## ZrB<sub>2</sub> (space group P6/mmm), interstitial carbon (C<sub>i</sub>), under 1 bar each of CH4 and H2, if no compound forms
r²SCAN+rVV10 on rescaled r²SCAN geometries results
remark: not checked against measurements
base-10 logarithm of the solid solubility of carbon at 100 °C in atoms per matrix atom: -67.8
base-10 logarithm of the solid solubility of carbon at 400 °C in atoms per matrix atom: -35.3
base-10 logarithm of the solid solubility of carbon at 800 °C in atoms per matrix atom: -20.0